With PBEsol, we obtain for rock salt Ga0.75Sc0.25N with Gd on 2.08% of the cation sites (stress-free, one quasi-random Ga35Sc12GdN48 cell) (remark: the same calculation in r2SCAN+rVV10 missed its lab check) a ΔE vs. wurtzite (B4) of 436.5 meV per formula unit.
Calculations on zinc blende GaN co-doped with 8.33% Ca and 8.33% Hf on the cation sites (zero pressure, one Ga₄₀Ca₄Hf₄N₄₈ SQS) with r2SCAN (remark: the same calculation in HSE06 missed its lab check) yield a computed band-gap energy (counting any defect levels) of 1.75 eV.
Calculations on the O-transfer step from adsorbed HCOOH to the Mo(321) surface, HCOOH* → CHOH* + O* with harmonic transition-state theory on rev-vdW-DF2 (remark: this method missed its lab check on barriers) yield a decadic logarithm of the forward rate coefficient in s⁻¹ at 200 °C of 8.9, a decadic logarithm of the forward rate coefficient in s⁻¹ at 300 °C of 9.5, a decadic logarithm of the forward rate coefficient in s⁻¹ at 400 °C of 10.0, a lg(k_rev/s⁻¹) at 300 °C, site-normalised, unit coverages of -0.5 and a log10 of the reaction probability per gas-surface collision at 300 °C of 0.0.
Calculations on interstitial Si in α-As2Te3 (C2/m) (with the pure elements as reservoirs) with HSE06 (remark: a lower state may be missing; the guest may have taken a host atom's site; not checked against measurements) yield an E_f(q = 0, EF = E_VBM) of 0.98 eV.
With PBEsol on HSE06 geometries, we obtain for W on the Ti site in rutile TiO₂ (No. 136) (charge +1, spin 1/2, about D2h symmetry, nucleus: Ti with 6 O at 1.94 to 2.00 Å, 3.6 Å from the atom with the most spin, mean of 4 alike) (remark: not checked against measurements) a quadrupole coupling constant eQV_zz/h for titanium-47 of -15.3 MHz.
With ωB97X-D3(BJ), we obtain for the transition state of the gas-phase protolysis Pt(CH3)3Cp + HCl → Pt(CH3)2CpCl + CH4 (singlet channel, step 1 out of 2) a Pt-C internuclear distance for the bond broken in going from reactants to products of 2.29 angstrom, a Mayer bond order of the reaction's scissile Pt–C bond of 0.52, a H-Cl internuclear distance for the bond broken in going from reactants to products of 1.93 angstrom, a Mayer bond order of the reaction's scissile H–Cl bond of 0.33, a platinum–chlorine distance for the bond that the reaction forms of 3.33 angstrom and a MBO of the Pt–Cl bond that forms in the reaction of 0.16.
Calculations on SrNi₃Ge₂ (No. 194) (r2SCAN-optimized geometry) with LAK yield a ballistic conductance per unit area across the (0001) plane of 0.136 ×10¹⁵ S/m², a ballistic conductance per unit area across the (101̄0) plane of 0.719 ×10¹⁵ S/m², a ballistic conductance per unit area across the (112̄0) plane of 0.700 ×10¹⁵ S/m² and a ballistic conductance per unit area across the (101̄1) plane of 0.699 ×10¹⁵ S/m².
Calculations on the O-O pair (O_N–O_N) in sinoite (Si₂N₂O) (energetically preferred configuration in each charge state) with DD-r2SCAN (remark: not checked against measurements) yield a relaxation volume ΔV_rel of the -2 charge state, Fermi energy at the valence band edge of 10.5 Å3, a relaxation volume at charge -2, Fermi level at the bottom of the conduction band of -9.8 Å3, a linear strain dependence of the formation energy under in-plane biaxial tension on (001), defect charge -2, Fermi level pinned at the valence band edge of -102 meV/% and a slope of defect formation energy vs. tensile strain, uniaxial stress along [100], charge -2, Fermi level at the valence band edge of -7 meV/%.
Calculations on the gas-phase abstraction TiF4 + SiCl3 → TiF3 + SiCl3F with r2SCAN-D4//ωB97X-D3(BJ) (remark: the same calculation in ωB97M-V missed its lab check on activation energies) yield a doublet TS enthalpy relative to isolated reactants (T = 298 K) of 26.2 kJ/mol.
With r2SCAN+rVV10, we obtain for an M-phase (P21/c) HfO₂ (010) film with 2 layers of metal ions and vacuum on both sides (bare surfaces) (remark: this method missed its lab check; it may have no barrier to the lower form; only metastable) a percent change in the distance between cation planes 1 and 2 with respect to the bulk (counting inward from each surface and averaging the two) of -5.4 %.
Calculations on a 2-atom iron nucleus on the surface of monolayer WSe₂ (lowest-energy structure found, unreacted with the surface) with r2SCAN+rVV10 (remark: this method missed its lab check; rests on an intact structure that is metastable against reacting with the surface) yield a cluster binding energy per atom vs. separated adatoms on the surface (positive = bound) of 0.40 eV, a reaction energy for cluster(N) → cluster(N−1) + isolated adatom, all adsorbed of 0.79 eV, an excess energy per atom relative to the bulk metal of 3.21 eV and a binding energy per atom relative to free atoms (positive = bound) of 1.67 eV.
Calculations on NbAu2 (P6/mmm) ((10-11) top surface, current in that plane and perpendicular to [-12-10], single crystal with fully diffuse surfaces) with PBEsol + a Boltzmann size-effect model (remark: not checked against measurements; its bulk resistivity comes from a calculation that missed its lab check; the phonons aren't converged; the lattice has imaginary phonons at 295 K in one or more functionals) yield an electrical resistivity as a 5 nm thin film at 295 K of 47.4 μΩ-cm, an electrical resistivity as a 10 nm thin film at 295 K of 33.5 μΩ-cm and an electrical resistivity as a 20 nm thin film at 295 K of 26.2 μΩ-cm.
Calculations on an O atom (bonded to 3 In; 3.79 Å from the defect) at an O vacancy holding one H (charge -1; as H on metal; the missing O was bonded to 3 In; nearest metals In at 1.9 Å, In at 2.0 Å, In at 2.4 Å, In at 2.7 Å and Zn at 4.0 Å) in indium zinc oxide (amorphous, 5 In per 1 Zn) with r2SCAN (remark: not checked against measurements; a learned potential made the glass; the structure isn't a minimum in HSE06; it may ionize in a larger cell; metals trap two of the electrons, and in HSE06 such forms are almost never as stable as charge +1; without the cell's charged background, about 0.2 eV higher per unit of positive charge; with the core hole its sign may differ) yield an initial-state O 1s binding energy relative to the average for oxygen in the defect-free film of -0.56 eV and an O 1s binding energy shift in the initial-state approximation, relative to the same atom without the defect of -0.19 eV.
With CCSD(T)//PBE0-D3(BJ), we obtain for the gas-phase reaction ZrCl3(OCH2CF3) → ZrCl3 + OCH2CF3 (remark: not checked against measurements) a reaction enthalpy for bond cleavage at 298 K of 491.5 kJ/mol.
With transition-state theory on optB88-vdW//r2SCAN+rVV10, we obtain for the reaction Mo(CO)6 → Mo(CO)5* + CO* at a full inhibitor layer of benzotriazole (bound by benzotriazole → C6H5N3*; 2.0 per nm²) on bare W(110) (1.48 nm² cell, gas at 10 Pa) (remark: not checked against measurements; from a constrained structure, not a true saddle; with estimated vibrations) a lg(k_rev/s⁻¹), T = 250 °C of 4.7 and a log₁₀ of the forward reaction rate per surface site (s⁻¹) at 250 °C, back reaction ignored of 4.1.
Calculations on Co(PF3)2 adsorbed on Al/Co-terminated CoAl(110) with rev-vdW-DF2 (remark: this method missed its lab check) yield an energy of formation from Co(s), HF(g), PH₃(g) and H₂(g) of -4.66 eV.
With PBEsol on HSE06 geometries, we obtain for a Ta interstitial defect in β-Si₃N₄ (No. 176) (charge +2, spin 3/2, about S6 symmetry, nucleus: Si with 4 N at 1.73 to 1.74 Å, 5.76 Å from the atom with the most spin, mean of 6 alike) (remark: the isotropic part lacks core polarization) an isotropic HFCC of ²⁹Si of -0.49 MHz and an axial spin-dipolar term b of the ²⁹Si A-tensor (A∥ = a_iso + 2b) of -0.11 MHz.
With rev-vdW-DF2//r2SCAN+rVV10, we obtain for the reaction MoOF4 → MoOF3* + F* at a full inhibitor layer of acetic acid (bound by AcOH + OH* → C2H3O2* + H2O; 3.4 per nm²), less one molecule per cell, on a-SiO₂ (4.1 OH/nm²) (in-plane cell area 1.45 nm²) (remark: not checked against measurements; one patch of a glass that a learned potential made; the slab has a lower form) an ETS relative to the separated reactants of 0.62 eV, an activation energy Ea referenced to the adsorbed state of 1.44 eV, a ΔE‡ shift of the TS level by the inhibitor (inhibited − uninhibited, best site on each) of 0.68 eV and an energy of the adsorbed products relative to the separated reactants of 0.25 eV.
With rev-vdW-DF2//r2SCAN+rVV10, we obtain for CF adsorbed on OH-terminated amorphous Al₂O₃ (7.2 OH nm⁻²) (coverage 0.90 per nm², reacted: split into C (on O) and F (on Al), 1 C-F bond opened) (remark: not checked against measurements; one small patch, and a learned potential made the glass; the surface is metastable, as it has a lower form; other products may be lower) an energy change on reactive adsorption of the gas-phase molecule (negative if exothermic) of -2.39 eV.
With CCSD(T)//ωB97X-D3(BJ), we obtain for the removal of CH from gaseous C₂HF to leave CF (parent molecule: fluoroacetylene) (remark: not checked against measurements) a bond strength (BDE, 0 K) of 7.43 eV.
Calculations on Se on the N site in 2H-AlN (charge state -1) with r2SCAN yield a Se displacement from the ideal lattice site of 0.12 angstrom.
With CCSD(T)//ωB97X-D3(BJ), we obtain for the gas-phase ion-pair process e⁻ + Se(OH)₂ → Se(OH)⁺ + OH⁻ + e⁻ (remark: not checked against measurements) a thermochemical threshold Eth(0 K) of 10.26 eV.
With HSE06, we obtain for Y on the B site in cubic BP a charge-state transition level (+1/0) referenced to the VBM of 0.84 eV and a donor ionization energy (+1/0) of 1.12 eV.
Calculations on a vacuum-separated ZrO₂ (111) slab containing 5 cation planes and constructed from the non-centrosymmetric orthorhombic structure (space group Pca2_1) (polarization axis c, -3% applied biaxial strain, 1 OH⁻ bound to the positively poled surface and as many H⁺ to the negatively poled one per 43 Å² cell) with r2SCAN+rVV10 (remark: not checked against measurements; sensitive to the arrangement of H; the k-mesh can miss a band edge) yield an electron affinity χ of the positively poled surface, referenced to the bulk conduction band minimum of 2.18 eV and an electron affinity from the bulk CBM at the negative polar surface of 2.26 eV.